Calculated properties

LuZrCo2Si2 [P21/m], (100) surface by r²SCAN → surface formation energy 1.97 J/m2
Ni3Be2 [P4/mmm] by PBEsol → formation energy -0.39 eV atom⁻¹
rhombohedral Al9Sr2 [R-3c, No. 167] by r²SCAN → net magnetization 0.00 μB/atom
monoclinic TcSn5HfCd5Ag12Te12Se12 [C2, No. 5] by r2SCAN+rVV10 → calculated energy gap 0.11 eV